Calculated properties

(001)-oriented Ta$_2$NbSi$_6$ surface in C222, orthorhombic, 13.2 Å thick film by PBEsol => density of states within about 0.2 eV of the Fermi level 0.672 states/eV per atom
Al$_5$GaN$_6$ in P31m, trigonal by PBEsol => lowest optical phonon at the zone centre (negative if imaginary) 201.4 cm⁻¹